TiMoN (I41md), (110) surface, 4.4 Å film | r2SCAN | mean distance to the nearest neighbour: 1.960 Å | distance between the film's outermost nuclei: 2.972 Å | shortest distance between two atoms: 1.878 Å
(110)-oriented In2SbTe surface (P4/mmm), 9.1 Å thin film | r2SCAN | mean distance to the nearest neighbour: 3.001 Å | distance between the film's outermost nuclei: 6.371 Å | shortest distance between two atoms: 2.937 Å
(11-20)-oriented ordered ScTe0.5S0.5 surface (P6_3/mmc), 5.7 Å thin film | r2SCAN | mean distance to the nearest neighbour: 2.563 Å | distance between the film's outermost nuclei: 4.591 Å | shortest distance between two atoms: 2.429 Å
(110)-oriented Ca3Zn2Ga surface (P4/mmm), 10.2 Å thin film | r2SCAN | mean distance to the nearest neighbour: 3.030 Å | distance between the film's outermost nuclei: 8.044 Å | shortest distance between two atoms: 2.991 Å